DFT results

PtY2Si (010) (space group Amm2, orthorhombic), 7.9 Å thick film by DFT-r2SCAN => mean nearest-neighbour distance 2.706 Å, film thickness measured between the outermost atomic centers 6.057 Å, smallest interatomic separation 2.368 Å
TaHf2C2N (11-20) (space group P3m1, trigonal), 6.4 Å thick film by DFT-r2SCAN => mean nearest-neighbour distance 2.113 Å, film thickness measured between the outermost atomic centers 4.844 Å, smallest interatomic separation 2.040 Å
PtVB (100) (space group Cmcm, orthorhombic), 9.3 Å thick film by DFT-r2SCAN => mean nearest-neighbour distance 2.053 Å, film thickness measured between the outermost atomic centers 7.719 Å, smallest interatomic separation 1.720 Å
Heusler AlNi2Hf (110), 4.3 Å thick film by DFT-PBEsol => mean nearest-neighbour distance 2.457 Å, film thickness measured between the outermost atomic centers 2.376 Å, smallest interatomic separation 2.456 Å
Cu4NiPt5 (110) (space group P4/mmm, tetragonal), 5.8 Å thick film by DFT-PBEsol => mean nearest-neighbour distance 2.582 Å, film thickness measured between the outermost atomic centers 3.839 Å, smallest interatomic separation 2.533 Å
FeTlBr3 (001) (space group Pnma, orthorhombic), 15.1 Å thick film by DFT-HSE06 => mean nearest-neighbour distance 2.718 Å, film thickness measured between the outermost atomic centers 13.78 Å, smallest interatomic separation 2.509 Å
InPd3Hf2 (10-10) (space group P-3m1, trigonal), 12.0 Å thick film by DFT-r2SCAN => mean nearest-neighbour distance 2.717 Å, film thickness measured between the outermost atomic centers 10.59 Å, smallest interatomic separation 2.644 Å
CaIrP, (100) film, about 8 Å thick (on the ordered crystal's own axes), with La for the outermost Ca by DFT-PBEsol => mean nearest-neighbour distance 2.477 Å, out-of-plane distance between the outermost atoms 7.064 Å, distance from a substituted site to the nearest host atom in the film 2.785 Å
Fr5Br4I (space group Immm), (100) surface, 7.9 Å film by DFT-HSE06 => mean nearest-neighbour distance 3.678 Å, film thickness measured between the outermost atomic centers 5.612 Å, smallest interatomic separation 3.631 Å
Cu2SnS3 (space group Fdd2), (010) surface, 17.1 Å film by DFT-r2SCAN => mean nearest-neighbour distance 2.298 Å, film thickness measured between the outermost atomic centers 15.69 Å, smallest interatomic separation 2.208 Å
Zr4Hf4Sc3 (110) (space group Immm, orthorhombic), 7.7 Å thick film by DFT-r2SCAN => mean nearest-neighbour distance 3.063 Å, film thickness measured between the outermost atomic centers 5.541 Å, smallest interatomic separation 3.004 Å
NiRu3 (11-20) (space group P-6m2, hexagonal), 4.0 Å thick film by DFT-r2SCAN => mean nearest-neighbour distance 2.404 Å, film thickness measured between the outermost atomic centers 2.472 Å, smallest interatomic separation 2.289 Å